Calculated properties

According to ωB97M-V//r2SCAN+rVV10, the reaction AsH3 → AsH2* + H* (opening one of the surface's Si-Ge bonds) on Si0.5Ge0.5(100)-(2×1), with one H on each dimer atom (1.22 nm² cell) (remark: r2SCAN+rVV10 missed its lab check on barriers; one random arrangement of the alloy) has an activation barrier (from the adsorbed state) of 2.04 eV and a transition-state energy (relative to the separated reactants) of 1.73 eV.